When an N atom (in C12H33N4Zr; bonded to H, 2 C and Zr) of reacted Zr(NEtMe)4 (turned into C12H33N4Zr (with H from the slab, on Ga and O)) on a-InGaZnO4 with OH coverage of 6.9 nm⁻² (surface coverage 0.43 nm⁻²) is calculated with PBEsol ΔSCF on r2SCAN+rVV10 geometries (remark: not checked against measurements; one small patch, and a learned potential made the glass; the surface is metastable, as it has a lower form; other products may be lower), the core-level N 1s binding-energy shift (relative to N bonded to 2 C and Zr in gaseous Zr(NEtMe)4) is 1.53 eV.
We ran r2SCAN ΔSCF on r2SCAN+rVV10 geometries on an N atom (in C9H17HfN2; bonded to 2 C and Hf; one of 2 alike) of the adsorbed product of the step Si-H* + HfCp(NMe2)3 → Si-Hf(C5H5)(NMe2)2* + HNMe2 on Si(100)-(2×1), with one H on each dimer atom (coverage 0.85 per nm²) (remark: not checked against measurements; the product may have lower forms) and found that its core-level N 1s binding-energy shift (relative to N bonded to 2 C and Hf in gaseous HfCp(NMe2)3, a mean over 3 such atoms) is -0.12 eV, its initial-state part of the N 1s shift (relative to N bonded to 2 C and Hf in gaseous HfCp(NMe2)3, a mean over 3 such atoms) is 1.20 eV and its final-state (screening) part of the N 1s shift (relative to N bonded to 2 C and Hf in gaseous HfCp(NMe2)3, a mean over 3 such atoms) is -1.32 eV.
We ran r2SCAN ΔSCF on B on Ga's site next to Ca on Ga's site in wurtzite GaN (P63mc) (charge -1, atom: N with 1 B at 1.46 Å, 2 Ga at 1.94 Å and 1 Ca at 2.28 Å, 1.5 Å from the defect) (remark: such values missed their lab check) and found that its core-level N 1s binding-energy shift (relative to the perfect crystal) is -0.70 eV, its initial-state part of the N 1s shift (relative to the perfect crystal) is -0.99 eV and its final-state (screening) part of the N 1s shift (relative to the perfect crystal) is 0.29 eV.
When an N atom (bonded to 3 Si at 1.74 to 1.79 Å; 3.6 Å from the defect's centre; 3.6 Å into the amorphous Si3N4 from the interface at the metal face (0001) of Al0.25Ga0.75N) at an N vacancy (charge +1; 5.3 Å into the amorphous Si3N4 from the interface at the N face (000-1) of Al0.25Ga0.75N) in a stack of polar-oriented Al0.25Ga0.75N with Si3N4 overlayers is calculated with PBEsol ΔSCF on HSE06 geometries (remark: atoms' shifts narrowly missed their lab check; one small model of the interface; includes a wider rearrangement of the stack), the core-level N 1s binding-energy shift (relative to the same atom without the defect) is 0.10 eV, the initial-state part of the N 1s shift (relative to the same atom without the defect) is 0.02 eV and the final-state (screening) part of the N 1s shift (relative to the same atom without the defect) is 0.08 eV.
We ran r2SCAN ΔSCF on Re on Al's site in wurtzite AlN (P63mc) (charge +4, atom: N with 1 Re at 1.83 Å and 3 Al at 2.07 to 2.08 Å, 1.8 Å from the defect) (remark: such values missed their lab check) and found that its core-level N 1s binding-energy shift (relative to the perfect crystal) is 3.90 eV, its initial-state part of the N 1s shift (relative to the perfect crystal) is 4.73 eV and its final-state (screening) part of the N 1s shift (relative to the perfect crystal) is -0.83 eV.
When an N atom (bonded to 2 C and Zr, and to Ta of the surface; N-C 1.47 to 1.48 Å, N-Zr 2.18 Å, N-surface Ta 2.34 Å) of intact adsorbed Zr(NEtMe)4 on uncovered, distorted (100) face of TaN in its cubic phase (surface coverage 0.65 nm⁻²) is calculated with PBEsol ΔSCF on r2SCAN+rVV10 geometries (remark: not checked against measurements; the thin slab distorts; the surface is metastable, as it has a lower form; the slab is probably too thin, so it may be 0.4 eV off; the hole is probably overscreened in this small cell), the core-level N 1s binding-energy shift (relative to N bonded to 2 C and Zr in gaseous Zr(NEtMe)4, after adding the adsorbate-free surface's work function) is 0.24 eV.
We ran PBEsol ΔSCF on r2SCAN+rVV10 geometries on an N atom (in C8H14HfNO; bonded to 2 C and Hf) of the adsorbed product of the step O-Hf(C5H5)(NMe2)2* + MeOH → O-Hf(C5H5)(NMe2)(OMe)* + HNMe2 (earlier: HfCp(NMe2)3 binds at O-H and loses NMe2 as HNMe2) on α-cristobalite SiO2(101) surface with 4.9 single silanol groups per nm² (surface coverage 0.61 nm⁻²) (remark: not checked against measurements; the product may have lower forms) and found that its core-level N 1s binding-energy shift (relative to N bonded to 2 C and Hf in gaseous HfCp(NMe2)3, a mean over 3 such atoms) is 0.28 eV.
We ran PBEsol ΔSCF on r2SCAN+rVV10 geometries on an N atom (bonded to 2 H and C, and to Hf of the surface) of intact adsorbed MeNH2 on a-HfO2 with OH coverage of 6.7 nm⁻² (surface coverage 0.84 nm⁻²) (remark: not checked against measurements; one small patch, and a learned potential made the glass) and found that its core-level N 1s binding-energy shift (relative to N bonded to 2 H and C in gaseous MeNH2) is -0.29 eV.
We ran HSE06 ΔSCF on an N atom (bonded to 4 Ga at 1.89 to 2.01 Å; 2.8 Å from the defect's centre; 1.4 Å into the GaN from the interface at the Ga face (0001) of GaN) at an O vacancy with added F (charge 0; spin moment 1 μB; 1.0 Å into the amorphous SiO2 from the interface at the Ga face (0001) of GaN) in a stack of polar-oriented GaN with SiO2 overlayers (remark: atoms' shifts narrowly missed their lab check; one small model of the interface; the mean of any spin-split line) and found that its core-level N 1s binding-energy shift (relative to the same atom without the defect) is 0.17 eV.
When an N atom (bonded to 4 Ga at 1.94 to 1.96 Å; 3.2 Å from the defect's centre; 4.2 Å into the GaN from the interface at the Ga face (0001) of GaN) at an N vacancy (charge 0; spin moment 1 μB; 4.2 Å into the GaN from the interface at the Ga face (0001) of GaN) in a stack of fully strained Al0.25Ga0.75N epilayer on GaN(0001) is calculated with r2SCAN ΔSCF on HSE06 geometries (remark: atoms' shifts narrowly missed their lab check; one small model of the interface; the alloy is an ordered stand-in; the mean of any spin-split line), the core-level N 1s binding-energy shift (relative to the mean line inside the GaN without the defect) is -0.12 eV.
When an N atom (bonded to 2 C and Si, and to Zn of the surface) of intact adsorbed SiMe3(NMe2) on fluorinated wurtzite ZnO(10-10), with 11.9 F per nm² (coverage 0.75 per nm²) is calculated with PBEsol ΔSCF on r2SCAN+rVV10 geometries (remark: not checked against measurements; the surface is metastable, as it has a lower form; a bond of the surface opens), the core-level N 1s binding-energy shift (relative to N bonded to 2 C and Si in gaseous SiMe3(NMe2)) is 2.23 eV.
We ran HSE06 ΔSCF on r2SCAN+rVV10 geometries on an N atom (in C9H17N2Zr; bonded to 2 C and Zr; accepting an H bond from O; one of 2 alike) of the adsorbed product of the step O-H* + ZrCp(NMe2)3 → O-Zr(C5H5)(NMe2)2* + HNMe2 on dimerized Ge(100) (2×1) fully covered by OH/H pairs, one per dimer, with the OH groups in line along one side of the row (surface coverage 0.78 nm⁻²) (remark: not checked against measurements; the product may have lower forms) and found that its core-level N 1s binding-energy shift (relative to N bonded to 2 C and Zr in gaseous ZrCp(NMe2)3, a mean over 3 such atoms) is -0.44 eV.